First-principles data

| formula | symmetry | case | method | remark | result |
|---|---|---|---|---|---|
| lithium niobate-type TiMgO₃ | - | - | DFT-LDA | - | hole effective mass mh* harmonically averaged over directions 1.870 mₑ |
| ZnBeTeS | Cm, monoclinic | - | BEEF-vdW | doubtful | hole effective mass mh* harmonically averaged over directions 0.334 mₑ |
| MgCuP | F-43m | - | TASK | - | hole effective mass mh* harmonically averaged over directions 0.330 mₑ |
| Ca2Pd2TeSeO12 | C2 | - | HISS | - | hole effective mass mh* harmonically averaged over directions 3.022 mₑ; formation energy referenced to the P312 phases of CaPdSeO₆ and CaPdTeO₆ 3.057 meV/atom |
| Ta₂RuNiSi₂ (tantalum ruthenium nickel silicide) | R3m, rhombohedral | - | HSE | doubtful | hole effective mass mh* harmonically averaged over directions 0.692 mₑ |
| RbNa2AsO4 | I222 | - | GGA-PBEsol | doubtful | hole effective mass mh* harmonically averaged over directions 3.229 mₑ |
| SnHgS₂ (tin mercury sulfide) | P3̄m1, trigonal | - | DFT-LDA | doubtful: the gap is so narrow that the bands may be inverted | hole effective mass mh* harmonically averaged over directions 0.511 mₑ |
| ordered Rb₀.₈K₀.₂I | I4/mmm, tetragonal | - | N12 | - | hole effective mass mh* harmonically averaged over directions 1.319 mₑ |
| SnZnS₂ (tin zinc sulfide) | Cm, monoclinic | two-dimensional crystal, 3-layer slab | r²SCAN+D3(BJ) | - | hole effective mass mh* harmonically averaged over directions 1.877 mₑ |
| Ga₂In₂Sr₃BaO₁₀ | P1, triclinic | - | r²SCAN | doubtful | hole effective mass mh* harmonically averaged over directions 0.723 mₑ |
| Cs2CdGeS3O | P1 | - | GGA-PBEsol | doubtful | hole effective mass mh* harmonically averaged over directions 1.892 mₑ |
| Ga₆Cu₂As₃PTe₄ | Fmm2, orthorhombic | - | r²SCAN | - | hole effective mass mh* harmonically averaged over directions 0.138 mₑ; formation energy referenced to the P4̄m2 phases of CuGa₃As₂Te₂ and CuGa₃P₂Te₂ 0.824 meV/atom |